DFT results

| formula | symmetry | system | theory | remark | result |
|---|---|---|---|---|---|
| Au<sub>2</sub>ScSi<sub>2</sub> | I4/mmm | - | DFT (PBEsol) | - | lowest optical-branch frequency at the BZ center (negative for an imaginary mode) 40.84 1/cm |
| Co4Ga3Ge | P4/mmm | +1% uniaxial strain along [110] | AM05 | - | density of electronic states g(E) within roughly 0.2 eV on either side of the Fermi level 0.611 states/eV per atom; spin polarisation near the Fermi level 31.36 %; maximum site-projected spin moment 0.537 Bohr magnetons |
| Ga<sub>2</sub>GeIn | Pmmm | - | DFT (LDA) | - | calculated band gap 0.0 eV |
| LaP<sub>2</sub>Sc | P4/mmm | - | mBEEF | - | density of electronic states g(E) within roughly 0.2 eV on either side of the Fermi level 0.051 states/eV per atom |
| AgGe<sub>2</sub>Li<sub>3</sub>O<sub>6</sub> | P2<sub>1</sub> | - | r2SCAN+D3(BJ) | - | atomic volume 12 Å³ per atom |
| SSe<sub>4</sub>Zn<sub>5</sub> | R3m | - | DFT (r2SCAN) | - | atomic volume 22 Å³ per atom |
| Ag<sub>2</sub>AuSbTe<sub>4</sub> | I-42m | - | DFT (LDA) | doubtful: it includes the strain energy of another functional's geometry | ΔE<sub>f</sub> 0.1 eV/atom |
| Ca<sub>2</sub>LaSc | P4mm | - | PET-OMat-S (machine-learned potential) | - | atomic volume 36 Å³ per atom |